aqueous [Rh(CH3N5)(OH)(H2O)4]²⁺, octahedral, singlet, ligand bound by 1 ring N, protonated at ring N; ligand, in any protonation state: 5-aminotetrazolate
functional: B3LYP-D4/C-PCM with no outer waters
harmonic frequency of the highest-energy normal mode: 3773 cm⁻¹

[Mg(SO₄)(OH)(H₂O)₄]⁻ dissolved in water, octahedral, singlet, ligand bound by 1 sulfuryl O; ligand, in any protonation state: sulfate
functional: B3LYP-D4/C-PCM with no outer waters
harmonic frequency of the highest-energy normal mode: 3844 cm⁻¹

aqueous-phase [BiBr(H₂O)₇]2+, dodecahedral, S = 0
functional: B3LYP-D4/C-PCM with no outer waters
harmonic frequency of the highest-energy normal mode: 3830 cm⁻¹

aqueous [Ru(NO3)2(OH)(H2O)3], octahedral, doublet, ligand bound by 2 O; ligand, in any protonation state: nitrate
functional: B3LYP-D4/C-PCM with no outer waters
harmonic frequency of the highest-energy normal mode: 3786 cm⁻¹

aqueous [Cd(C6H5O2)(H2O)4]⁺, distorted octahedral, singlet, ligand bound by 1 phenolic O and 1 phenolic OH, protonated at coordinated phenolic O; ligand, in any protonation state: catecholate
functional: B3LYP-D4/C-PCM with no outer waters
harmonic frequency of the highest-energy normal mode: 3828 cm⁻¹